* β-Si3N4(0001) surface with 6.0 NH2 and 6.0 NH groups per nm², O atom (in C5CrO5; bonded to C; 2.4 Å above the adsorbate-free surface's top heavy atom; one of 4 alike) of the adsorbed product of the step Cr(CO)6 → Cr(CO)5* + CO, θ = 0.67 nm⁻²: r2SCAN on r2SCAN+rVV10 geometries (remark: the product may have lower forms) Bader charge of O (ground state) -1.17 e, range of the initial-state O 1s shifts over the like atoms (highest less lowest) 0.26 eV
* bare Cu(100), surface Cu atom (bonded to 8 Cu, and to Al of the adsorbate; level with the adsorbate-free surface's top heavy atom; one of 3 alike) beside the adsorbed product of the step AlMe3 → AlMe2* + Me*, coverage 0.99 per nm²: RPBE ΔSCF on r2SCAN+rVV10 geometries (remark: its lab check passed, but had no case like this; the product may have lower forms) core-level Cu 2p3/2 binding energy (from the Fermi level, calibrated to one measured line) 932.77 eV, core-level Cu 2p3/2 binding-energy shift (relative to the substrate's own line) -0.04 eV
* wurtzite GaN [P6_3mc], Zn–vacancy defect pair (ZnGa–VGa), charge -1, spin 3/2, about C1 symmetry, nucleus: Ga with 4 N at 1.90 to 1.97 Å, 1.9 Å from the atom with the most spin: HSE06 (remark: the isotropic part lacks core polarization) principal ⁶⁹Ga hyperfine value (smallest in size) -34.9 MHz, principal ⁶⁹Ga hyperfine value (middle in size) -36.2 MHz, principal ⁶⁹Ga hyperfine value (largest in size) -36.7 MHz
* amorphous In-Ga-Zn oxide (In:Ga:Zn = 1:4:1), O atom (bonded to 2 Ga and 1 Zn; 3.94 Å from the defect) at an O vacancy (charge +2; the missing O was bonded to 2 Ga and 1 Zn; nearest metals Ga at 2.2 Å, Zn at 2.5 Å, Ga at 2.9 Å, Ga at 3.0 Å and Ga at 3.2 Å): r2SCAN (remark: such values missed their lab check; a learned potential made the glass; includes a lasting rearrangement of the glass) quadrupole coupling C_Q of ¹⁷O 4.22 MHz, field-gradient asymmetry η 0.58
* HfO4Zr [Pc], La–Y defect pair (LaHf–YZr), polar orthorhombic phase, Hf and Zr in alternate (001) planes, charge -1, spin 1/2, about C1 symmetry, nucleus: Hf with 7 O at 2.02 to 2.22 Å, 2.2 Å from the atom with the most spin: PBEsol on HSE06 geometries (remark: this charge is never the stable one; the defect's images may have set the spin's place) net spin on the atom (in its Voronoi cell) -0.011 electrons
* shorted KNbO3 FeCAP (P4mm phase, (001) orientation) with SrO-terminated SrMoO3(001) on both sides, 17 cation planes thick, ending in NbO2, cubic perovskite SrMoO3 strained to fit the film, started as one domain, polarity named as it started: r2SCAN+rVV10 (remark: not checked against measurements; the film split into two opposed domains, so its polarization and field are only means; sensitive to the k-mesh; carriers spilled into the film in r2SCAN+rVV10, so barriers and fields reflect a pinned band edge, not the interface; rough, as the potential in the film isn't linear) electric displacement field in the film's middle 10.4 μC/cm²
* amorphous Ga-Zn oxide (Ga:Zn = 2:1), Ga atom (bonded to 4 O; 1.97 Å from the defect) at an O vacancy with two H 3.4 and 5.8 Å away (charge +2; as one H on metal and a hydroxyl; the missing O was bonded to 2 Ga and 1 Zn; the metals nearest to the vacant site are Ga at 1.7 Å, Ga at 2.0 Å, Zn at 2.2 Å, Ga at 3.3 Å and Zn at 3.4 Å): LAK on r2SCAN geometries (remark: such values missed their lab check; a learned potential made the glass; includes a lasting rearrangement of the glass) quadrupole coupling C_Q of ⁷¹Ga -17.1 MHz
* WF6 adsorbed on bare W-terminated WC(0001), not dissociated, surface concentration 1.14E14 cm-2: r2SCAN+rVV10 (remark: this method missed its lab check; at best metastable, as a reacted form is lower in r2SCAN+rVV10) adsorption energy (negative if bound) -1.83 eV
* SiGe (F-43m) with Pb on 1.56% of the Si sites (3.7×10²⁰ cm⁻³), ordered alloy, periodic array of neutral dopants, at the undoped r2SCAN lattice, no spin-orbit coupling: LAK on r2SCAN geometries (remark: not checked against measurements) shift of the valence band edge on doping (aligned at the host's cores) 0.045 eV, spectral weight kept by the valence band edge 95 %, share of the valence band edge on Pb 2.9 %, shift of the conduction band edge on doping (aligned at the host's cores) -0.002 eV, spectral weight kept by the conduction band edge 97 %, share of the conduction band edge on Pb 0.9 %
* gas-phase reaction Si(CH3)2(N(CH3)2)(OCH3) + CH3OH → Si(CH3)(N(CH3)2)(OCH3)2 + CH4: ωB97X-D3(BJ) Si-C distance (reacting bond in the first reactant) 1.87 Å, Si-C Mayer bond order (reacting bond in the first reactant) 1.13, Hirshfeld charge on the Si in the first reactant 0.45 e, H-O distance (reacting bond in the second reactant) 0.96 Å, H-O Mayer bond order (reacting bond in the second reactant) 0.98
* wet-chemical scission of the organosilicate low-k model compound Si(OH)F2–CH3 at its Si–C bond by two molecules of HF in aqueous medium, extra explicit H2O: 3, etchant: 1 mol/L, preassociated, mechanism: associative: DLPNO-CCSD(T)/CBS//B3LYP-D4 plus ωB97M-V/SMD solvation (remark: this method missed its lab check) Gibbs energy of the reactant complex relative to the separated reactants (25 °C) 35.1 kJ/mol, Gibbs energy of the intermediate relative to the separated reactants (adduct, 25 °C) 50.3 kJ/mol, Gibbs energy of the second transition state relative to the separated reactants (Si-C breaks and 3 H transfers, 25 °C) 147.7 kJ/mol, Gibbs energy of the product complex relative to the separated reactants (25 °C) -93.3 kJ/mol
* RhF6(ads) on Si-precovered Rh(111) with an Si areal density of 9.9 × 10^14 cm⁻², A = 1.01 nm²: rev-vdW-DF2 (remark: this method missed its lab check on clean surfaces; an adsorbed state may be short-lived; it may split as it lands) adsorption energy (negative if bound) -7.37 eV, change in adsorption energy from the clean surface (positive if weaker) -3.29 eV